[r²SCAN] non-crystalline InGaZnO₄, Zn atom (with a share of the trapped electrons; neighbours O at 2.05, 2.16, 2.17 and 2.24 Å; nearest metal Ga at 2.58 Å; 1.93 Å from the defect) at an O vacancy (charge 0; the missing O was bonded to 2 Ga and 1 Zn; nearest metals Ga at 1.3 Å, Zn at 1.9 Å, Ga at 2.5 Å, Ga at 3.1 Å and Zn at 3.4 Å) (remark: a learned potential made the glass): sphere-projected s population difference for the same atom (defective minus defect-free) = 0.08